First-principles data

[r2SCAN] Cl4 K2 Pd1 (P4/mmm), Vac_Cl^{0}, simulation box of 28 atoms: total spin moment ms of the cell = 0.999 μB, largest atomic spin magnetic moment = 0.677 μB
[PBE] Hf1 S1 Se1, Vac_Hf^{0} in a sheet, biaxial strain ε∥ = +2.4%, cell size 36 atoms (remark: doubtful: the moment doesn't fit the electron count, so bands are partly filled on this k-mesh): total spin moment ms of the cell = 1.525 μB, largest atomic spin magnetic moment = 0.366 μB